First-principles data

compound & space group & case & functional & remark & isotropic ⁶⁹Ga hyperfine coupling a [MHz] & axial ⁶⁹Ga hyperfine coupling b (A∥ = a + 2b) [MHz] \\
\hline
wurtzite GaN & P63mc & Cd on Ga's site next to Si on Ga's site, charge +1, spin 1/2, about C1 symmetry, nucleus: Ga with 4 N at 1.93 to 1.95 Å, 1.95 Å from the atom with the most spin, the higher in isotropic coupling's size of 2 such & r²SCAN on HSE06 geometries & the isotropic part lacks core polarization; in a test radical the isotropic part was over 25% off the all-electron value & -73.0 & 1.73 \\
β-Ga2O3 & C2/m & Te on O's site, charge +1, spin 1/2, on the O site with 3 Ga at a mean 1.91 Å, about Cs symmetry, nucleus: Ga with 4 O at 1.82 to 1.89 Å, 3.12 Å from the atom with the most spin, mean of 2 alike & PBEsol on HSE06 geometries & this charge is never the stable one; the isotropic part lacks core polarization & -19.9 & 1.02 \\
zincblende GaAs & F$\bar{4}$3m, No. 216 & interstitial titanium (Ti$_{i}$), charge +2, spin 1, about C3v symmetry, nucleus: Ga with 4 As at 2.36 to 2.53 Å and 1 Ti at 2.71 Å, 2.71 Å from the atom with the most spin & r²SCAN on HSE06 geometries & the isotropic part lacks core polarization; in a test radical the isotropic part was over 25% off the all-electron value & -12.9 & -0.03 \\